r2SCAN predicts that Bi substituting for Sr in Sr2ZnN2 (space group I4/mmm) (1 in 10) has a cell spin magnetic moment of 1 μB and a highest spin magnetic moment among all atomic sites of 0.256 μB.
r2SCAN predicts that Si_N (site 6 of 6) in trigonal Al3GaIn2N6 (space group P3m1, no. 156) (1 in 18) has a cell spin magnetic moment of 1 μB and a highest spin magnetic moment among all atomic sites of 0.229 μB.
LDA gives a neutral N vacancy (site 1 of 8) in GeSi2N4 (space group Pm) (28-atom cell) (remark: doubtful: the moment doesn't fit the electron count, so bands are partly filled on this k-mesh) a cell spin magnetic moment of 0.592 μB and a highest spin magnetic moment among all atomic sites of 0.097 μB.
PBE predicts that N_O (next to 4 Zn) in trigonal Zn2CdO3 (space group P3m1, no. 156) (16.7% N) (remark: doubtful) has a cell spin magnetic moment of 0.250 μB and a highest spin magnetic moment among all atomic sites of 0.126 μB.
r2SCAN+rVV10 predicts that a neutral Sb vacancy in NiFeSb (space group R3m) (24-atom cell) (remark: doubtful) has a cell spin magnetic moment of 0.086 μB and a highest spin magnetic moment among all atomic sites of 3.300 μB.
PBE predicts that V_In[0] in tetragonal Al2GaInP4 (space group P-42m, no. 111) (32-atom cell) (remark: doubtful: the moment doesn't fit the electron count, so bands are partly filled on this k-mesh) has a cell spin magnetic moment of 1.889 μB and a highest spin magnetic moment among all atomic sites of 0.173 μB.
r2SCAN gives Mn_Li in orthorhombic GaLiO2 (space group Pna21, no. 33) (1 in 8) (remark: doubtful: the moment doesn't fit the electron count, so bands are partly filled on this k-mesh) a cell spin magnetic moment of 5.037 μB and a highest spin magnetic moment among all atomic sites of 4.468 μB.
r2SCAN gives a neutral W vacancy in WMoO6 (space group P4mm) (32-atom cell) a cell spin magnetic moment of 6.001 μB and a highest spin magnetic moment among all atomic sites of 1.737 μB.
PBE predicts that a neutral Ga vacancy in a sheet of GaS (36-atom cell) has a cell spin magnetic moment of 1 μB and a highest spin magnetic moment among all atomic sites of 0.141 μB.
PBEsol gives O_F (site 5 of 6) in monoclinic AgNaF2 (space group Pm, no. 6) (16.7% O) a cell spin magnetic moment of 1 μB and a highest spin magnetic moment among all atomic sites of 0.447 μB.
r2SCAN+rVV10 predicts that In_Si in willemite-II Si3N4 (1 in 12) has a cell spin magnetic moment of 1 μB and a highest spin magnetic moment among all atomic sites of 0.090 μB.
PBEsol predicts that Bi_Pb (8-fold site) in α-V2Pb3O8 (1 in 6) has a cell spin magnetic moment of 0.999 μB and a highest spin magnetic moment among all atomic sites of 0.238 μB.
PBE predicts that a neutral F interstitial in K3Ta2NbO9 (space group P4/mmm) (30-atom cell) has a cell spin magnetic moment of 1 μB and a highest spin magnetic moment among all atomic sites of 0.522 μB.
r2SCAN+D4 gives Cl_i[0] in hexagonal BiTeCl (space group P63mc, no. 186) (under +1.6% of biaxial strain in the (0001) plane (on the ordered crystal's own axes), 24-atom cell) (remark: doubtful: the moment doesn't fit the electron count, so bands are partly filled on this k-mesh) a cell spin magnetic moment of 0.556 μB and a highest spin magnetic moment among all atomic sites of 0.086 μB.
PBE+D3 gives Ag substituting for Si in GeSiO4 (space group Cmmm) (1 in 4) (remark: doubtful) a cell spin magnetic moment of 0.500 μB and a highest spin magnetic moment among all atomic sites of 0.168 μB.
LDA predicts that As substituting for S in Zn3SSe2 (space group P3m1) (1 in 4) (remark: doubtful) has a cell spin magnetic moment of 0.193 μB and a highest spin magnetic moment among all atomic sites of 0.059 μB.